{"formula": "Ca3CuAl3Si2", "sg": "P-62m", "xc": "DFT (PBEsol)", "C33 [GPa]": 140.6, "C44 [GPa]": 69.47, "Poisson's ratio from the Hill-averaged bulk and shear moduli": 0.178, "polycrystalline P-wave velocity [km/s]": 6.859, "transverse sound velocity vt of the polycrystalline aggregate [km/s]": 4.295, "Debye temperature (elastic) [K]": 524.1}
{"formula": "Sc2As", "sg": "P4/nmm", "xc": "DFT-LDA", "C33 [GPa]": 235.3, "C44 [GPa]": 63.28, "Poisson's ratio from the Hill-averaged bulk and shear moduli": 0.230, "polycrystalline P-wave velocity [km/s]": 6.168, "transverse sound velocity vt of the polycrystalline aggregate [km/s]": 3.653, "Debye temperature (elastic) [K]": 454.9}
{"formula": "Al8Ca3Ba", "sg": "P3m1", "xc": "DFT (PBEsol)", "C33 [GPa]": 94.83, "C44 [GPa]": 35.86, "Poisson's ratio from the Hill-averaged bulk and shear moduli": 0.213, "polycrystalline P-wave velocity [km/s]": 5.940, "transverse sound velocity vt of the polycrystalline aggregate [km/s]": 3.589, "Debye temperature (elastic) [K]": 422.0}
{"formula": "Mg4CdS5", "sg": "I-4m2", "xc": "DFT (r2SCAN)", "C33 [GPa]": 74.11, "C44 [GPa]": 30.69, "Poisson's ratio from the Hill-averaged bulk and shear moduli": 0.350, "polycrystalline P-wave velocity [km/s]": 5.761, "transverse sound velocity vt of the polycrystalline aggregate [km/s]": 2.768, "Debye temperature (elastic) [K]": 325.2}
{"formula": "SnPbBi2O6", "sg": "R-3", "xc": "DFT (PBEsol)", "C33 [GPa]": 104.2, "C44 [GPa]": 33.01, "Poisson's ratio from the Hill-averaged bulk and shear moduli": 0.291, "polycrystalline P-wave velocity [km/s]": 3.655, "transverse sound velocity vt of the polycrystalline aggregate [km/s]": 1.983, "Debye temperature (elastic) [K]": 260.1}
{"formula": "Cs2PbCl4Br2", "sg": "I4/mmm", "xc": "DFT-LDA", "C33 [GPa]": 26.22, "C44 [GPa]": 13.44, "Poisson's ratio from the Hill-averaged bulk and shear moduli": 0.292, "polycrystalline P-wave velocity [km/s]": 2.597, "transverse sound velocity vt of the polycrystalline aggregate [km/s]": 1.407, "Debye temperature (elastic) [K]": 150.5}
{"formula": "Ir4ZrMg3", "sg": "P4/mmm", "xc": "DFT (PBEsol)", "C33 [GPa]": 242.3, "C44 [GPa]": 103.9, "Poisson's ratio from the Hill-averaged bulk and shear moduli": 0.292, "polycrystalline P-wave velocity [km/s]": 4.744, "transverse sound velocity vt of the polycrystalline aggregate [km/s]": 2.573, "Debye temperature (elastic) [K]": 344.4}
{"formula": "InCdTlI6", "sg": "P312", "xc": "DFT (PBEsol)", "C33 [GPa]": 15.72, "C44 [GPa]": 7.28, "highest Γ-point phonon frequency of the simulation cell [cm-1]": 139.5, "Poisson's ratio from the Hill-averaged bulk and shear moduli": 0.341, "polycrystalline P-wave velocity [km/s]": 2.090, "transverse sound velocity vt of the polycrystalline aggregate [km/s]": 1.026}
{"formula": "GaSi2HS", "sg": "P3m1", "xc": "rev-vdW-DF2", "C33 [GPa]": 23.86, "C44 [GPa]": 12.58, "Poisson's ratio from the Hill-averaged bulk and shear moduli": 0.209}
{"formula": "In2LaRbI6", "sg": "R3", "xc": "DFT (PBEsol)", "C33 [GPa]": 10.57, "C44 [GPa]": 3.72, "Poisson's ratio from the Hill-averaged bulk and shear moduli": 0.410, "polycrystalline P-wave velocity [km/s]": 1.759, "transverse sound velocity vt of the polycrystalline aggregate [km/s]": 0.687, "Debye temperature (elastic) [K]": 64.23}
{"formula": "Cu2CdPbS4", "sg": "I-42m", "xc": "DFT (PBEsol)", "C33 [GPa]": 84.78, "C44 [GPa]": 27.23, "Poisson's ratio from the Hill-averaged bulk and shear moduli": 0.362, "polycrystalline P-wave velocity [km/s]": 4.160, "transverse sound velocity vt of the polycrystalline aggregate [km/s]": 1.935, "Debye temperature (elastic) [K]": 233.2}
{"formula": "Al2BaTe4", "sg": "I422", "xc": "DFT (PBEsol)", "C33 [GPa]": 63.28, "C44 [GPa]": 19.09, "Poisson's ratio from the Hill-averaged bulk and shear moduli": 0.244, "polycrystalline P-wave velocity [km/s]": 3.101, "transverse sound velocity vt of the polycrystalline aggregate [km/s]": 1.805, "Debye temperature (elastic) [K]": 184.1}